Simulation summary

- monoclinic PdNiGeSi (P21/m, no. 11), neutral Ge on the Pd site (Ge_Pd), 32-atom host supercell: r2SCAN electronic DOS in a window of about ±0.4 eV centered on the Fermi energy 0.347 states/eV per atom
- 1T-PtSe2, In-for-Pt substitution (In_Pt), 1 in every 9 substituted: GFN1-xTB (tight binding) electronic DOS in a window of about ±0.4 eV centered on the Fermi energy 0.344 states/eV per atom